Computed values

r²SCAN run on amorphous In-Ga-Zn oxide (In:Ga:Zn = 5:1:6), 30 In atoms, defect-free, quenched sample 6 (remark: not checked against measurements; a learned potential made the glass) finished: initial-state In 1s XPS shift (std. dev. over atoms) = 0.29 eV, minimum initial-state In 1s binding energy shift relative to the mean = -0.57 eV, ΔBE_max(In 1s) (initial-state approximation, referenced to the site average) = 0.62 eV